Formula, System, Theory, Remark, Result
O2_i molecule in a-In-Ga-Zn-O at an In:Ga:Zn atomic ratio of 4:1:1, "void-adjacent sites (mean), Fermi energy at the CB minimum, w.r.t. O2 gas", HISS, "a learned potential made the glass; not checked against measurements, and a related check on crystals missed; without dispersion", formation energy (charge 0) 1.00 eV; formation energy (charge -1) -0.10 eV; formation energy (charge -2) -0.89 eV
SiO2 on Si3N4, added Cl atom (bonded to 1 Si at 2.02 Å; 1.0 Å into the amorphous SiO2 from the interface) at a Si dangling bond (backed by two N and one O) with added Cl (charge 0; 0.1 Å into the amorphous SiO2 from the interface) in a stack, PBEsol ΔSCF on HSE06 geometries, atoms' shifts narrowly missed their lab check; one small model of the interface, "core-level Cl 2p3/2 binding energy (from the valence band maximum of amorphous Si3N4, calibrated to one measured line) 198.64 eV"